When monoclinic Ta₂SbVO₁₀ (space group Pm) is calculated with LDA, the theoretical density is 7.170 g cm⁻³, the ⟨d_NN⟩ is 1.885 Å, the lattice parameter a is 6.099 Å, the lattice parameter b is 3.707 Å, the unit-cell edge length c is 7.133 Å and the lattice parameter β (conventional cell) is 94.15 °. We ran r²SCAN on monoclinic Mg₅Cd₂O₇ (magnesium cadmium oxide) (space group C2/m) and found that its directionally averaged hole effective mass (harmonic mean) is 1.476 m_0. We ran PBE+SOC on a sheet of MoSeTe and found that its calculated electronic band gap is 1.27 eV. When monoclinic Cd₄SSe₂Te (space group Pm) (uniaxial strain ∥ [010]: -0.75%) is calculated with GGA-PBE, the lattice parameter a is 7.215 Å, the lattice parameter b is 4.381 Å, the unit-cell edge length c is 7.665 Å, the theoretical density is 5.259 g cm⁻³, the ⟨d_NN⟩ is 2.648 Å and the min. Te–1NN distance is 2.800 Å. When beta-quartz silicon(IV) oxide (uniaxial strain ∥ [11̄00]: -1.5%) is calculated with non-SCC DFTB (tight binding), the energy relative to the unstrained structure is 1.113 meV per atom and the tension-positive uniaxial stress is -1.804 GPa. When orthorhombic SrYV₂O₆ (strontium yttrium vanadium oxide) (space group Pmn2₁) is calculated with PBE+U, the net magnetic moment μ is 0.00 μ_B/atom. We ran r²SCAN+D3(BJ) on hexagonal InGaSe₂ (indium gallium selenide) (space group P6̄m2) (using the InGaS₂ cell parameters) and found that its calculated electronic band gap is 1.02 eV. We ran MACE-MPA-0 (machine-learned potential) on Ge3Si5 (space group Cmm2) (+0.8% uniaxial strain along [010]) and found that its minimum optical phonon frequency ω_min at the Γ point (imaginary modes negative) is 106.4 cm-1.